First-principles data

formula & system & functional & remark & relative stability of substitutional Pt (energy above the lowest-energy Pt state there) [eV] & substitutional platinum–copper vacancy pair energy relative to the most stable platinum state there [eV] \\
\hline
Pt diffusion along the coincidence interface of Cu(111) with N-terminated WC-type TaN(0001) & matched at 4:3 surface cells, rotated by 30°, TaN strained by -0.6% and -0.6% & RPBE & the same calculation in r2SCAN missed its lab check; an idealized interface & 0.00 & 0.22 \\
Pt migration in bulk Cu & - & r²SCAN & this method missed its lab check & 0.00 & 1.12 \\